DFT results

When the SiN(C(CH₃)(NCH₃))(CH₃) surface species on iridium (111) is calculated with rev-vdW-DF2, the smallest bond length between N of the adsorbate and Ir of the surface is 2.15 Å, the smallest bond length between Si of the adsorbate and Ir of the surface is 2.27 Å, the longest C-N bond length in the adsorbate is 1.47 Å, the carbon–carbon bond length in the adsorbate is 1.51 Å and the nitrogen–silicon bond length in the adsorbate is 1.76 Å.